Simulation summary

Within r²SCAN+SOC, the (11-20) surface of LaPt4CuGa2 (R-3m) (4.2 Å film) is found to have a work function of 4.58 eV.

VGe2O6 (001) (C2/c) (slab thickness = 7.8 Å) was studied in HSE12s (remark: doubtful: this k-mesh is coarse for a metal), where its work function equals 7.19 eV.

AuAgSn2 (010) (P2_1/m) (slab thickness = 4.3 Å) was studied in BEEF-vdW (remark: doubtful: the k-mesh, or the interpolation on it, may be too coarse), where its work function equals 4.50 eV.

CePdIn4 (110) (Cmcm) (slab thickness = 4.4 Å) was studied in PBEsol+D3(BJ), where its work function equals 3.83 eV.

The (001) surface of Ti3VC3 (Cmcm) (8.6 Å film) was studied in HSE06, where its work function equals 3.93 eV.

A 2D form of scandium(I) chloride (R-3m) (2-layer stack) was studied in r²SCAN+rVV10, where its work function equals 4.42 eV.

MoAl4 (100) (I4/m) (slab thickness = 9.8 Å) was studied in r²SCAN+SOC, where its work function equals 4.65 eV.

Hf3PtCu2Zn3 (10-10) (P-62m) (slab thickness = 11.8 Å) was studied in r²SCAN+SOC, where its work function equals 3.91 eV.

ZrAgAl (11-20) (P-6m2) (slab thickness = 9.0 Å) was studied in LDA, where its work function equals 4.22 eV.

Within r²SCAN+D3(BJ)-ATM, Ti2Nb5Mo (100) (I4/mmm) (slab thickness = 4.6 Å) is found to have a work function of 4.39 eV.

Within mBEEF, the (110) surface of Hf2CN (P4/nmm) (4.6 Å film) is found to have a work function of 2.63 eV.

Within PBEsol, Rb2CoF4 (001) (I4/mmm) (slab thickness = 20.5 Å) is found to have a work function of 2.39 eV.

Within mBEEF, Mg4HfAg5 (101) (P4/mmm) (slab thickness = 12.5 Å) is found to have a work function of 3.93 eV.

A neutral Re vacancy in a sheet of ZrReS4 (36-atom cell) was studied in PBEsol, where its work function equals 5.79 eV.

The (010) surface of NbWPd2Si2 (P21/m) (5.5 Å film) was studied in HSE06, where its work function equals 4.54 eV.

The (001) surface of Sc3SeS2 (Immm) (11.1 Å film) was studied in LDA, where its work function equals 3.21 eV.

Within r2SCAN, the (110) surface of Ba2CaRuO6 (Fm-3m) (8.8 Å film) (remark: not the ground state) is found to have a work function of 4.42 eV.

Within PBEsol, ZrCuSi2 (100) (P4/nmm) (slab thickness = 5.5 Å) is found to have a work function of 4.29 eV.

Within r²SCAN+rVV10, Co5Ni (10-10) (P-62m) (slab thickness = 11.1 Å) is found to have a work function of 4.48 eV.

Within r2SCAN, Pt8Ge (110) (I4/mmm) (slab thickness = 11.7 Å) is found to have a work function of 5.54 eV.

ScHfP2 (110) (I4_1/amd) (slab thickness = 9.2 Å) was studied in optB86b-vdW, where its work function equals 4.02 eV.

A thin (100)-oriented layer of manganese aluminum (thickness ≈ 8 Å, indices referred to the ordered cell) was studied in optB86b-vdW+SOC, where its work function equals 4.78 eV.

MnFe3Ni (100) (I4mm) (slab thickness = 9.7 Å) was studied in PBEsol, where its work function equals 4.16 eV.

Within PBEsol, the (110) surface of Hf3Au5 (P4/mmm) (7.4 Å film) is found to have a work function of 4.47 eV.